Simulation summary

## Ca4YSe5 (No. 87), (110) facet, film 13.0 angstroms in thickness
HSE06 results
remark: doubtful: it includes the strain energy of another functional's geometry
surface energy: 0.6 J/m2

## MgZr5ScSn (No. 38)
PBEsol results
bulk modulus: 92 GPa

## YRhAl5 (No. 123), neutral Al antisite on the Y site (Al_Y), 56-atom simulation cell
r²SCAN+rVV10 results
density of states within about 0.4 eV of the Fermi level: 0.274 states/eV per atom

## GeSi2 (Pmna)
GFN1-xTB (tight binding) results
calculated widest gap near the Fermi level: 0.422 eV
calculated gap between filled and empty levels: 0.422 eV

## SrFeO6I (P312), (11-20) surface, 5.2 Å film
r²SCAN+rVV10 results
remark: not the ground state
calculated band gap: 0.8 eV

## SrLaFeSnO6 (No. 7), Sb dopant on a Sn site (Sb_Sn), 1-in-4 replacement
PBEsol results
remark: not the ground state
net spin moment of the cell: 19 μB
largest spin moment on one atom: 3.789 μB

## Pb5SSe4 (No. 87), (100) facet, film 9.6 angstroms in thickness
WC results
ionization energy: 4.6 eV

## Ta2V2CN3 (P3m1)
PBEsol results
density of states within about 0.2 eV of the Fermi level: 0.718 states/eV per atom
shear modulus (Hill average): 34.05 GPa
Young's modulus (Hill average): 97.49 GPa
elastic constant C11: 264.6 GPa
elastic constant C12: 190.9 GPa
elastic constant C13: 223.0 GPa

## BaCaZnIn (F-43m), (110) surface, 5.5 Å film
HSE06 results
remark: doubtful: it includes the strain energy of another functional's geometry
surface energy: 0.4 J/m2

## Fr3Cu2AgSb2 (C2/m)
PBEsol results
transverse speed of sound in a polycrystal: 0.939 km/s
elastic Debye temperature: 95.86 K

## Y2RhAl4Ge2 (I4/mmm)
WC results
remark: doubtful: it includes the strain energy of another functional's geometry
formation energy: -0.8 eV/atom

## Ru2CoCuAl4 (No. 99), (110) facet, film 4.2 angstroms in thickness
PBEsol results
work function: 4.8 eV

## MgInGa4O8 (No. 216)
HSE06 results
remark: doubtful: it includes the strain energy of another functional's geometry
formation energy: -1.9 eV/atom

## GeO2 (No. 33), (100) facet, film 5.2 angstroms in thickness
HSE06 results
electron affinity: 3.9 eV

## Sr5PbTe6 (No. 162)
SevenNet-l3i5 (machine-learned potential) results
bulk modulus: 30 GPa

## CoAg (No. 156), (11-20) facet, film 4.0 angstroms in thickness
HSE12 results
remark: doubtful: the cells may be in different spin or electronic states, so their differences needn't come from the stated change
net magnetic moment: 1.1 μB/atom

## Cu2HgSiS4 (No. 31), Sb dopant on a Cu site (Sb_Cu), 1-in-8 replacement
r²SCAN results
remark: doubtful: the cells may differ in a second way, such as a distortion that only some of them made, so their differences needn't come from the stated change
mean distance from the doped site to its 4 nearest neighbours: 2.668 Å

## Ag3Al (C2/m)
PBEsol results
remark: doubtful: it relaxed to a cell whose proportions differ from the given one's by over 8%
density of states within about 0.2 eV of the Fermi level: 0.269 states/eV per atom

## InSbO3 (No. 160), (11-20) facet, film 11.9 angstroms in thickness
HSE12s results
remark: doubtful: the cells may differ in a second way, such as a distortion that only some of them made, so their differences needn't come from the stated change
ionization energy: 7.7 eV

## C15 TiCo2 (No. 227), Cd dopant on a Co site (Cd_Co), 1-in-16 replacement
HSE06 results
remark: doubtful
net spin moment of the cell: 13.26 μB
largest spin moment on one atom: 1.729 μB

## Y2ScIn2 (No. 127)
r²SCAN results
volume: 27 Å³/atom

## Sc3Rh2Pt (P4/mmm)
SevenNet-0 (machine-learned potential) results
formation energy: -1.1 eV/atom

## HfTi7N4 (Imm2)
PBEsol results
remark: without LO-TO splitting
highest zone-center phonon frequency: 646 cm-1

## NiAs-type AlP (No. 194), Ge dopant on an Al site (Ge_Al), 1-in-36 replacement
LDA results
remark: doubtful: it includes the strain energy of another functional's geometry
substitution energy: 1.3 eV

## B19 TiAu
HISS results
net magnetic moment: 0.7 μB/atom

## InGa4N2As3 (No. 160)
PBEsol results
lowest optical phonon at the zone centre (negative if imaginary): 30.70 cm⁻¹

## HfTiPt3 (No. 63)
r²SCAN results
density of states within about 0.4 eV of the Fermi level: 0.541 states/eV per atom
energy of mixing from Hf2Pt3 and Ti2Pt3 in the I4/mmm structure: 7.678 meV/atom

## ZrCuGa (No. 216), Sc dopant on a Zr site (Sc_Zr), 1-in-8 replacement
PET-OMAD-S (machine-learned potential) results
substitution energy: 0.0 eV

## MgCdSe2 (No. 8), (010) facet, film 6.4 angstroms in thickness
LDA results
electron affinity: 4.0 eV

## Ta6RhPt5 (No. 71), (001) facet, film 17.8 angstroms in thickness
r²SCAN results
mean distance to the nearest neighbour: 2.781 Å
distance between the film's outermost nuclei: 15.86 Å
shortest distance between two atoms: 2.744 Å

## W2O3 (R-3c)
r²SCAN results
density: 12.94 g/cm³
mean distance to the nearest neighbour: 2.077 Å
lattice constant a: 4.616 Å
lattice constant c: 17.35 Å
mean distance from W to its 6 nearest neighbours: 2.109 Å

## half-Heusler MnRhSb, (110) facet, film 4.2 angstroms in thickness
PBEsol results
density of states within about 0.2 eV of the Fermi level: 0.746 states/eV per atom
spin polarisation near the Fermi level: -37.81 %
largest spin moment on one atom: 3.769 μB